r2SCAN meta-GGA run on monoclinic CaGe2O5 finished: lowest zone-centre optic mode frequency (negative when imaginary) = 82.07 cm^-1, average electronic part of the relative permittivity = 3.536, static refractive index n(0) averaged over directions = 1.880
rev-vdW-DF2 run on ThK2I6 (space group P-31m, No. 162) finished: calculated electronic band gap = 3.14 eV